Calculated properties

compound; space group; case; method; remark; isotropic ³³S hyperfine coupling a [MHz]; axial ³³S hyperfine coupling b (A∥ = a + 2b) [MHz]
wurtzite ZnO; P63mc; S on O's site next to a vacancy of O, charge +1, spin 1/2, about Cs symmetry, nucleus: S with 4 Zn at 2.24 to 2.30 Å, part of the defect, 2.24 Å from the atom with the most spin; HSE06; "this charge is never the stable one; the isotropic part lacks core polarization"; 19.3; 4.97